compound & system & functional & remark & result \\
\hline
the aqueous cleavage of the Si-O bond of Si(OH)3-OSiH3 (a cluster model of SiO2) by HF with acetic acid & 3 further explicit waters, etchant at 1 mol/L, its parts already together, associative path & ωB97M-V/C-PCM//B3LYP-D4 & this method missed its lab check; the change with temperature is unreliable & log10 of the Eyring rate per bond in s⁻¹ (80 °C, 1 mol/L of preassociated etchant) 3.1 \\
bare Mo(110) & O atom (in OH; bonded to H, and to 3 Mo of the surface; one of 2 alike) of reacted H2O2 (split into 2 × OH (on Mo)), coverage 0.89 per nm² & PBEsol ΔSCF on r²SCAN+rVV10 geometries & other products may be lower & core-level O 1s binding energy (from the Fermi level, calibrated to one measured line) 532.50 eV \\
SrTiO$_{3}$–BaTiO$_{3}$ perovskite superlattice with (111) orientation & 3 and 1 cation planes in turn, stress-free, space group Cm, pseudocubic axes a ≤ b ≤ c, single domain at 0 K and fixed strain & r²SCAN+rVV10 with PBEsol's Born charges and ε∞ & this method missed its lab check; seems to include a switch that may be irreversible; the cell is polar, so this may be a frozen ferroelectric's response; omits the quantum motion that keeps real SrTiO3 non-polar & permittivity between fields of ±1 MV/cm (normal to the layers) 348; polarization induced by 1 MV/cm (normal to the layers, in the stiffer sense) 24.34 μC/cm²; energy density stored at 1 MV/cm (normal to the layers, in the stiffer sense) 4.64 J/cm³; polarization induced by 1 MV/cm (normal to the layers, in the softer sense) 37.02 μC/cm²; energy density stored at 1 MV/cm (normal to the layers, in the softer sense) 4.76 J/cm³ \\
Sc-substituted wurtzite GaN (33.3% cation-site substitution) & (0001) film at -3% biaxial strain, one quasi-random Ga32Sc16N48 cell, lowest unconstrained path found for polarization reversal in 48 formula units & r²SCAN+rVV10 & - & volume per cation site (at the transition state) 24.49 Å³; c/a ratio (at the transition state) 1.726; computed band gap (at the transition state) 2.67 eV \\
AsF$_{5}$(cr) & molecular crystal, space group P63/mmc, 2 formula units per primitive cell & rev-vdW-DF2 & - & mean As-F bond length 1.728 Å; shortest intermolecular F-F contact 2.80 Å; shortest intermolecular As-F contact 3.62 Å \\
gaseous LaCl(SMe) & name: chloro(methanethiolato)lanthanum & ωB97M-V//ωB97X-D3(BJ) & not checked against measurements & adiabatic electron affinity 1.11 eV \\
aqueous cleavage of the Si-O bond of Si(CH3)3-OSi(OH)3 (a cluster model of a silylated oxide or low-k film) by H2O2 (keeping its O-O bond) & 3 further explicit waters, etchant at 1 mol/L, associative path & PBE0-D3(BJ)/SMD//B3LYP-D4 & this method missed its lab check; in ωB97M-V/SMD it lies below a neighboring minimum, so is no barrier from that side & Gibbs energy of the first transition state relative to the separated reactants (Si-O forms and 2 H transfers, 25 °C) 134.6 kJ/mol; Gibbs energy of the second transition state relative to the separated reactants (Si-O breaks and 2 H transfers, 25 °C) 135.4 kJ/mol \\
reaction Ru(CH2CHCHCH2)(PhEt)(g) + 16 CH3CH(CH3)OH(g) → Ru(s) + 16 CH3C(CH3)O(g) + 12 CH4(g) & PhEt: ethylbenzene & ωB97M-V with measured sublimation enthalpies & this method missed its lab check & reaction enthalpy at 298 K -2.56 eV \\